First-principles data

[r²SCAN+rVV10 with HSE06 band edges] Fm-3m SnTe (111)/P63/m Si3N4 (10-10) heterostructure: valence band offset of SnTe with respect to Si3N4 = 2.41 eV, conduction band offset of SnTe with respect to Si3N4 = -3.12 eV
[r²SCAN+rVV10 with HSE06 band edges] F-43m ZnTe(110) on F-43m AlP(110): valence band offset of ZnTe with respect to AlP = 0.883 eV, conduction band offset of ZnTe with respect to AlP = 0.651 eV
[r²SCAN+rVV10 with HSE06 band edges] P-1 CaGe2O5 (10-1)/C2/m Y2Si2O7 (110) heterostructure: valence band offset of CaGe2O5 with respect to Y2Si2O7 = 1.35 eV, conduction band offset of CaGe2O5 with respect to Y2Si2O7 = -0.598 eV
[r²SCAN+rVV10 with HSE06 band edges] Pnma Sb2S3 (100)/P-4m2 InGaAs2 (001) [zincblende (100)] heterostructure: valence band offset of Sb2S3 with respect to InGaAs2 = -1.60 eV, conduction band offset of Sb2S3 with respect to InGaAs2 = -0.378 eV
[r²SCAN+rVV10 with HSE06 band edges] Fm-3m HfO2 (110)/R-3c RhF3 (10-14) heterostructure: valence band offset of HfO2 with respect to RhF3 = -0.0112 eV, conduction band offset of HfO2 with respect to RhF3 = 2.22 eV
[r²SCAN+rVV10 with HSE06 band edges] Cmme Pb2OClF(001) on P42/mnm TiO2(110): valence band offset of Pb2OClF with respect to TiO2 = 0.112 eV, conduction band offset of Pb2OClF with respect to TiO2 = 0.0742 eV
[r²SCAN+rVV10 with HSE06 band edges] I-42d ZnGeAs2 (101)/P42/mnm TiO2 (110) heterostructure: valence band offset of ZnGeAs2 with respect to TiO2 = 2.81 eV, conduction band offset of ZnGeAs2 with respect to TiO2 = 0.455 eV
[r²SCAN+rVV10 with HSE06 band edges] Pc Ag2ZnSiO4(010) on Fdd2 PtF4(110): valence band offset of Ag2ZnSiO4 with respect to PtF4 = 1.26 eV, conduction band offset of Ag2ZnSiO4 with respect to PtF4 = 0.134 eV